{"formula": "rhombohedral KLaO₂", "sg": "R3̄m", "xc": "r2SCAN meta-GGA", "electron band mass [mₑ]": 0.85}
{"formula": "cubic Sc₃SbN", "sg": "Pm3̄m", "xc": "r2SCAN meta-GGA", "density [g/cm3]": 5.14, "energy relative to the most stable decomposition products [meV atom⁻¹]": 148, "cohesive energy per atom [eV per atom]": 5.15, "density of states at the Fermi level [per eV per atom]": 0.79}
{"formula": "hexagonal TmCo₃B₂", "sg": "P6/mmm", "xc": "r2SCAN meta-GGA", "density [g/cm3]": 9.70, "energy relative to the most stable decomposition products [meV atom⁻¹]": 7, "density of states at the Fermi level [per eV per atom]": 0.34}
{"formula": "tetragonal Th₂O₂Te₃", "sg": "P4mm", "xc": "r2SCAN+rVV10", "density [g/cm3]": 8.12, "energy relative to the most stable decomposition products [meV atom⁻¹]": 259, "cohesive energy per atom [eV per atom]": 5.96, "density of states at the Fermi level [per eV per atom]": 0.29}